Simulation summary

rev-vdW-DF2 run on smithsonite (ZnCO3) (R-3c) finished: net spin moment = 0.0 μ_B/atom
hybrid DFT (HSE06) run on NS3Sc3 (No. 62) finished: net spin moment = 0.0 μ_B/atom
r2SCAN+rVV10 run on Bi6La5Sr (No. 12) finished: net spin moment = 0.0 μ_B/atom
DFT (r2SCAN) run on shirokshinite (F2KMg2NaO10Si4) finished: net spin moment = 0.0 μ_B/atom